{"compound": "LaCuO3", "space_group": "Pm-3m", "system": "started as P4/mmm", "method": "r2SCAN+D4", "remark": "doubtful: it includes the strain energy of another functional's geometry", "relative energy vs. the R-3c polymorph [meV atom⁻¹]": 16.34}
{"compound": "trigonal LiNbO₃", "system": "starting from the monoclinic Cc structure", "method": "DFT-PBEsol", "remark": "doubtful: it includes the strain energy of another functional's geometry", "relative energy vs. the R-3c polymorph [meV atom⁻¹]": -32.90}